First-principles data

Calculations on P21/c HfO2 with 3.12% of the cations replaced by Sr, charge-balanced by O vacancies at 1.56% site concentration (in-plane lattice fixed to the polar phase's (001) plane at +3% biaxial strain, most stable orientation of this phase, one Hf31SrO63 special quasirandom structure) with r²SCAN (remark: not checked against measurements) yield a mean static permittivity (at fixed strain) of 18.4, a static permittivity normal to the film (at fixed strain, with its long axis in the film's plane and its twofold axis in the film's plane) of 19.9, a mean optical permittivity of 4.48, a lowest principal static permittivity (at fixed strain) of 15.8, a middle principal static permittivity (at fixed strain) of 19.4 and a highest principal static permittivity (at fixed strain) of 20.1.
With GGA-PBEsol, we obtain for P21/c ZrO2 with 6.25% of the cations replaced by Nd, charge-balanced by O vacancies at 1.56% site concentration (in-plane lattice fixed to the polar phase's (111) plane at 0% biaxial strain, most stable orientation of this phase, one Zr30Nd2O63 special quasirandom structure) (remark: not checked against measurements) a mean static permittivity (at fixed strain) of 22.8, a static permittivity normal to the film (at fixed strain, with its long axis at about 55° to the film's normal, its twofold axis at about 55° to the film's normal and the normal within its obtuse angle) of 24.3, a mean optical permittivity of 5.49, a lowest principal static permittivity (at fixed strain) of 20.8, a middle principal static permittivity (at fixed strain) of 22.4 and a highest principal static permittivity (at fixed strain) of 25.0.
With DFT-LDA, we obtain for polar orthorhombic (Pca21) ZrO2 with Ba on 3.12% of the cation sites and compensating vacancies on 1.56% of the O sites ((111) film at -3% biaxial strain, one quasi-random Zr31BaO63 cell) (remark: not checked against measurements) a mean static permittivity (at fixed strain) of 24.0, a static permittivity normal to the film (at fixed strain) of 25.3, a mean optical permittivity of 5.50, a static permittivity along the long axis a (at fixed strain) of 20.1, a static permittivity along b (at fixed strain) of 23.7 and a static permittivity along the polar axis c (at fixed strain) of 28.2.
With r2SCAN+rVV10 with PBEsol's Born charges and ε∞, we obtain for aluminum-doped TiO2 anatase (2 Al in place of titanium and 1 vacant oxygen site in 8 formula units) (lowest arrangement found, (001) film at -2% biaxial strain, space group P1, the ideal anatase cell's axes a ≤ b, single domain at 0 K and fixed strain) (remark: this method missed its lab check; the anatase cell is partly reconstructed; functionals give different forms of the anatase cell) a mean static permittivity of 24.6, a static permittivity normal to the film of 21.2, a static permittivity along a of 20.7, a static permittivity along b of 31.2 and a static permittivity along c of 21.8.
With GGA-PBEsol, we obtain for P21/c Hf0.5Zr0.5O2 with 6.25% of the cations replaced by Sc, charge-balanced by O vacancies at 1.56% site concentration (in-plane lattice fixed to the polar phase's (001) plane at +1% biaxial strain, most stable orientation of this phase, one Hf15Zr15Sc2O63 special quasirandom structure) (remark: not checked against measurements) a mean static permittivity (at fixed strain) of 19.8, a static permittivity normal to the film (at fixed strain, with its long axis along the film's normal and its twofold axis in the film's plane) of 16.6, a mean optical permittivity of 5.10, a lowest principal static permittivity (at fixed strain) of 16.4, a middle principal static permittivity (at fixed strain) of 21.4 and a highest principal static permittivity (at fixed strain) of 21.7.
With r2SCAN+rVV10, we obtain for P21/c Hf0.5Zr0.5O2 with 12.5% of the cations replaced by Ga, charge-balanced by O vacancies at 3.12% site concentration (in-plane lattice fixed to the polar phase's (111) plane at -2% biaxial strain, most stable orientation of this phase, one Hf14Zr14Ga4O62 special quasirandom structure) (remark: not checked against measurements; the monoclinic phase is strongly distorted) a mean static permittivity (at fixed strain) of 20.1, a static permittivity normal to the film (at fixed strain, with its long axis at about 55° to the film's normal, its twofold axis at about 55° to the film's normal and the normal within its acute angle) of 20.2, a mean optical permittivity of 4.60, a lowest principal static permittivity (at fixed strain) of 15.9, a middle principal static permittivity (at fixed strain) of 19.8 and a highest principal static permittivity (at fixed strain) of 24.4.
Calculations on P21/c ZrO2 with 6.25% of the cations replaced by Sc, charge-balanced by O vacancies at 1.56% site concentration (in-plane lattice fixed to the polar phase's (111) plane at -1% biaxial strain, most stable orientation of this phase, one Zr30Sc2O63 special quasirandom structure) with r²SCAN (remark: not checked against measurements; the monoclinic phase is strongly distorted) yield a mean static permittivity (at fixed strain) of 24.5, a static permittivity normal to the film (at fixed strain, with its long axis at about 55° to the film's normal, its twofold axis at about 55° to the film's normal and the normal within its acute angle) of 22.3, a mean optical permittivity of 4.80, a lowest principal static permittivity (at fixed strain) of 17.3, a middle principal static permittivity (at fixed strain) of 23.8 and a highest principal static permittivity (at fixed strain) of 32.4.
Calculations on P21/c ZrO2 with 6.25% of the cations replaced by Ce (in-plane lattice fixed to the polar phase's (111) plane at +1% biaxial strain, most stable orientation of this phase, one Zr30Ce2O64 special quasirandom structure) with r²SCAN (remark: not checked against measurements) yield a mean static permittivity (at fixed strain) of 22.9, a static permittivity normal to the film (at fixed strain, with its long axis at about 55° to the film's normal, its twofold axis at about 55° to the film's normal and the normal within its obtuse angle) of 24.1, a mean optical permittivity of 5.16, a lowest principal static permittivity (at fixed strain) of 20.2, a middle principal static permittivity (at fixed strain) of 23.5 and a highest principal static permittivity (at fixed strain) of 24.8.
Calculations on t-HfO2:Al (P42/nmc) with 12.5% Al on the cation sublattice and 3.12% charge-compensating V_O on the O sublattice (in-plane lattice fixed to the polar phase's (001) plane at -2% biaxial strain, most stable orientation of this phase, one Hf28Al4O62 special quasirandom structure) with GGA-PBEsol (remark: the same calculation in r2SCAN+rVV10 missed its lab check; the tetragonal cell is distorted, and is tetragonal only on average) yield a mean static permittivity (at fixed strain) of 26.8, a static permittivity normal to the film (at fixed strain, with its fourfold axis along the film's normal) of 20.0, a lowest principal static permittivity (at fixed strain) of 19.4, a middle principal static permittivity (at fixed strain) of 23.6 and a highest principal static permittivity (at fixed strain) of 37.3.
With r²SCAN, we obtain for monoclinic (P21/c) Hf0.5Zr0.5O2 with Y on 12.5% and Ce on 6.25% of cation sites and compensating vacancies on 3.12% of O sites (zero pressure, one Hf13Zr13Y4Ce2O62 SQS) (remark: the monoclinic phase is strongly distorted) a mean static permittivity (at fixed strain) of 19.4, a lowest principal static permittivity (at fixed strain) of 17.7, a middle principal static permittivity (at fixed strain) of 19.1 and a highest principal static permittivity (at fixed strain) of 21.4.
Calculations on polar orthorhombic (Pca21) ZrO2 with Gd on 6.25% of the cation sites and compensating vacancies on 1.56% of the O sites ((111) layer biaxially strained by +2%, one Zr30Gd2O63 quasirandom cell, no configurational averaging) with GGA-PBEsol (remark: not checked against measurements) yield a mean static permittivity (at fixed strain) of 32.6, a static permittivity normal to the film (at fixed strain) of 31.5, a mean optical permittivity of 5.42, a static permittivity along the long axis a (at fixed strain) of 24.1, a static permittivity along b (at fixed strain) of 32.9 and a static permittivity along the polar axis c (at fixed strain) of 40.9.
Calculations on barium and tantalum co-doped Hf0.5Zr0.5O2, monoclinic P21/c polymorph, 6.25% and 12.5% of cation sites respectively (zero pressure, one Hf13Zr13Ta4Ba2O64 SQS) with r2SCAN+rVV10 (remark: the monoclinic phase is strongly distorted) yield a mean static permittivity (at fixed strain) of 21.3, a lowest principal static permittivity (at fixed strain) of 16.8, a middle principal static permittivity (at fixed strain) of 22.2 and a highest principal static permittivity (at fixed strain) of 24.7.
Calculations on the anatase polymorph of TiO2 with 1 Ga and 1 Ta incorporated substitutionally at Ti sites for every 16 formula units (lowest arrangement found, stress-free, space group Pmm2, the ideal anatase cell's axes a ≤ b, single domain at 0 K and fixed strain) with r2SCAN+rVV10 with PBEsol's Born charges and ε∞ (remark: this method missed its lab check) yield a mean static permittivity of 42.9, a static permittivity along a of 53.1, a static permittivity along b of 50.4 and a static permittivity along c of 25.1.
With DFT-LDA, we obtain for P21/c HfO2 with 18.8% of the cations replaced by Al, charge-balanced by O vacancies at 4.69% site concentration (zero pressure, one Hf26Al6O61 SQS) a mean static permittivity (at fixed strain) of 16.3, a lowest principal static permittivity (at fixed strain) of 14.5, a middle principal static permittivity (at fixed strain) of 16.7 and a highest principal static permittivity (at fixed strain) of 17.8.
Calculations on polar orthorhombic (Pca21) Hf0.5Zr0.5O2 with Gd on 18.8% of the cation sites and compensating vacancies on 4.69% of the O sites (stress-free, one quasi-random Hf13Zr13Gd6O61 cell) with r2SCAN+rVV10 (remark: the polar phase is strongly distorted; a more distorted form of the stress-free polar phase is lower) yield a mean static permittivity (at fixed strain) of 26.0, a static permittivity along the long axis a (at fixed strain) of 21.3, a static permittivity along b (at fixed strain) of 24.5 and a static permittivity along the polar axis c (at fixed strain) of 32.2.
With r2SCAN+rVV10, we obtain for polar orthorhombic (Pca21) Hf0.5Zr0.5O2 with Al on 12.5% of the cation sites, Ti on 6.25% of the cation sites and compensating vacancies on 3.12% of the O sites (stress-free, one quasi-random Hf13Zr13Al4Ti2O62 cell) (remark: a more distorted form of the stress-free polar phase is lower) a mean static permittivity (at fixed strain) of 23.4, a static permittivity along the long axis a (at fixed strain) of 19.6, a static permittivity along b (at fixed strain) of 24.7 and a static permittivity along the polar axis c (at fixed strain) of 25.9.